DFT results

ordered Ta0.75Nb0.25Ru (space group I4/mmm, tetragonal) by PET-MAD-S 1.6 (machine-learned potential) -> shear modulus (Hill average) 50.08 GPa, Young's modulus (Hill average) 138.7 GPa, elastic constant C11 261.0 GPa, elastic constant C12 176.4 GPa, elastic constant C13 169.7 GPa, elastic constant C33 247.7 GPa
Al5PtNi2 (space group I4/mmm) by HSE06 -> calculated band gap 0.00 eV